| Crystal | Symmetry | Theory | Remark | Result |
|---|---|---|---|---|
| TaRuN | P4/nmm | HSE06 hybrid DFT | doubtful: it includes the strain energy of another functional's geometry | formation enthalpy -0.73 eV per atom |
| C10H5ClF2As2OS | P-1 | rVV10 | - | density 2.135 g cm⁻³; mean nearest-neighbor separation 1.340 Å; a 7.195 Å; lattice parameter b 8.672 Å; lattice parameter c 11.37 Å |